Computed values

* SrPt2GaGe (100) in P4/nmm, No. 129, 8.6 Å film: PET-OMat-S (machine-learned potential) surface formation energy 0.72 J m⁻²
* VRuNiGa in I-4m2, (100) surface, 3.8 Å film: HSE06 (remark: doubtful: it includes the strain energy of another functional's geometry) surface formation energy 2.45 J m⁻²
* ScHfRhCo in F-43m, (110) surface, 4.5 Å film: r²SCAN+SOC surface formation energy 1.82 J m⁻²
* B2 LiTl (110), 16.9 Å film: mBEEF (remark: doubtful: it includes the strain energy of another functional's geometry) surface formation energy 0.45 J m⁻²